First-principles data

Mo3Pd2N (P4132), r2SCAN structure; r2SCAN + SOC; areal ballistic conductance for transport normal to the (001) plane: 0.144 ×10¹⁵ S/m²; areal ballistic conductance for transport normal to the (110) plane: 0.134 ×10¹⁵ S/m²; areal ballistic conductance for transport normal to the (111) plane: 0.138 ×10¹⁵ S/m²